Calculated properties

| formula | space group | case | method | remark | ¹⁷O quadrupole coupling constant [MHz] | net spin within the atom's Voronoi cell [electrons] |
|---|---|---|---|---|---|---|
| alpha-Al2O3 | R-3c | C on Al's site next to Ga on Al's site, charge 0, spin 1/2, about C1 symmetry, nucleus: O with 4 Al at 1.84 to 1.97 Å, 2.56 Å from the atom with the most spin | r2SCAN on HSE06 geometries | this charge is never the stable one | 2.45 | 0.019 |
| monoclinic HfO2 | P21/c, monoclinic | complex formed by Zr incorporated on the Hf sublattice and Ta incorporated on the Hf sublattice, charge 0, spin 1/2, about C1 symmetry, nucleus: O with 1 Ta at 2.15 Å, 1 Zr at 2.18 Å and 2 Hf at 2.21 to 2.27 Å, 2.15 Å from the atom with the most spin | r2SCAN on HSE06 geometries | - | -1.11 | 0.045 |